First-principles data

low-density a-InGaZnO₄ (ρ = 5.24 g/cm³), Zn atom (neighbours O at 1.85, 1.86 and 1.90 Å; nearest metal Ga at 3.10 Å; 2.3 Å from the defect) at an O vacancy (charge +2; the missing O was bonded to 2 Ga and 1 Zn; nearest metals Zn at 2.3 Å, Ga at 2.5 Å, Ga at 2.7 Å, In at 3.3 Å and Ga at 3.8 Å) by DFT-r2SCAN (remark: such values missed their lab check; a learned potential made the glass; includes a lasting rearrangement of the glass) => nuclear quadrupole coupling constant C_Q of ⁶⁷Zn 56.9 MHz, EFG tensor asymmetry 0.17